When CrTiHf4 [Amm2, no. 38] is calculated with DFT (r2SCAN), the density of states within about 0.2 eV of the Fermi level is 1.161 states/eV per atom. When Hf2NbCr3N6 [P3m1, no. 156] (at 7.5 GPa) is calculated with DFT (PBEsol), the net magnetic moment is 0.58 μB/atom. When ZnTa8 [I4/mmm, no. 139] is calculated with PET-OMAD-S (machine-learned potential), the elastic constant C44 is 66.62 GPa and the Poisson's ratio (Hill average) is 0.399. When Al4CoRu2 [P4/mmm, no. 123] is calculated with DFT (r2SCAN), the bulk modulus is 172 GPa. We ran vdW-DF-cx on Sn2CuBa [Cmcm, no. 63] and found that its formation energy is -0.52 eV/atom. When Ba3Zn2Sn2Pb2 [Cm] is calculated with DFT (r2SCAN), the volume is 33.8 Å³/atom. We ran PET-OMat-S (machine-learned potential) on Cr4Ga [I4/m] and found that its formation energy is 0.01 eV/atom. We ran SevenNet-0 (machine-learned potential) on ZrAg2Ba2Se4S [Cm, no. 8] and found that its volume is 27.1 Å³/atom.